DFT results

Within DFT (PBEsol), ordered Mo0.5W0.5O3 (space group P4mm) ((001) in-plane biaxial strain of -1%) (remark: without LO-TO splitting) is found to have a highest-frequency Γ mode without LO–TO splitting of 1042 cm^-1. Within DFT (PBEsol), Co5Fe3 (space group Cmmm) (remark: without LO-TO splitting) is found to have a highest-frequency Γ mode without LO–TO splitting of 314 cm^-1. Within HSE06 hybrid DFT, InAg2Sn4 (space group C2/m) (remark: without LO-TO splitting) is found to have a highest-frequency Γ mode without LO–TO splitting of 134 cm^-1. Re2Ag (space group Fmmm) was studied in DFT (PBEsol) (remark: without LO-TO splitting), where its highest-frequency Γ mode without LO–TO splitting equals 209 cm^-1. KTlHg2Sb2 (space group P-3m1) was studied in MACE-MPA-0+D3(BJ) (machine-learned potential) (remark: without LO-TO splitting), where its highest-frequency Γ mode without LO–TO splitting equals 142 cm^-1. Within MACE-MPA-0 (machine-learned potential), CaNi4Ga3 (space group R-3m) (remark: without LO-TO splitting) is found to have a highest-frequency Γ mode without LO–TO splitting of 270 cm^-1. Within DFT (PBEsol), Si2CO6 (space group C2) ((001) in-plane biaxial strain of +1.5%) (remark: without LO-TO splitting) is found to have a highest-frequency Γ mode without LO–TO splitting of 1160 cm^-1. ordered SrMg0.25Zn0.75Ge (space group Imm2) was studied in DFT (PBEsol) (remark: without LO-TO splitting), where its highest-frequency Γ mode without LO–TO splitting equals 320 cm^-1. V5Pt (space group C2/m) was studied in PET-OMat-S (machine-learned potential) (remark: without LO-TO splitting), where its highest-frequency Γ mode without LO–TO splitting equals 328 cm^-1. HfTi5Sn2O (space group Cm) was studied in SevenNet-0 (machine-learned potential) (remark: without LO-TO splitting), where its highest-frequency Γ mode without LO–TO splitting equals 360 cm^-1. Within PET-OMat-S (machine-learned potential), Sc2Al3BN6 (space group R3) (remark: without LO-TO splitting) is found to have a highest-frequency Γ mode without LO–TO splitting of 786 cm^-1. K2ZrTaN6 (space group Fm-3m) was studied in MACE-MPA-0 (machine-learned potential) (remark: without LO-TO splitting), where its highest-frequency Γ mode without LO–TO splitting equals 705 cm^-1.